crystal	case	method	remark	number of contacts per unit area between film O and electrode W atoms [per nm²]	d_min(O_film–W_electrode) [Å]	mean contact distance d(O_film–W_electrode) [Å]	number of contacts per unit area between film Zr and electrode W atoms [per nm²]	d_min(Zr_film–W_electrode) [Å]	mean contact distance d(Zr_film–W_electrode) [Å]
MFM capacitor at V = 0 (film: Pca21 ZrO₂ (001), both electrodes: W (110))	8 cation planes thick, bcc W strained to fit the film, abrupt single-domain model, polarization counted from cubic fluorite, with 1 O removed for each outermost cation at its top interface, polarized away from the top interface, at the interface that the polarization points toward	r2SCAN+rVV10	not checked against measurements	8.8	2.01	2.08	28.8	2.83	3.24